DFT results

We ran transition-state theory on ωB97M-V//r²SCAN+rVV10 (no better than guessing on published processes) on the initial uptake of BCl3 with no inhibitor on Si(110), with one H on each top Si atom versus amorphous SiO2 with 4.1 OH per nm² (under 10 Pa of precursor) (remark: r2SCAN+rVV10 missed its lab check on sticking probabilities; first steps on ideal surfaces, not a film's selectivity; one patch of a glass that a learned potential made; the limits are for a further step that takes 1 s or no time; the slab has a lower form; this approach missed its lab check on selectivity) and found that its lower limit of log10 of the uptake rate on H-terminated Si(110) over that on SiO2 (400 °C) is -17.4, its lower limit of log10 of the uptake rate on H-terminated Si(110) over that on SiO2 (500 °C) is -15.1, its lower limit of log10 of the uptake rate on H-terminated Si(110) over that on SiO2 (600 °C) is -13.3, its upper limit of log10 of the uptake rate on H-terminated Si(110) over that on SiO2 (400 °C) is -9.1, its upper limit of log10 of the uptake rate on H-terminated Si(110) over that on SiO2 (500 °C) is -7.9 and its upper limit of log10 of the uptake rate on H-terminated Si(110) over that on SiO2 (600 °C) is -6.9.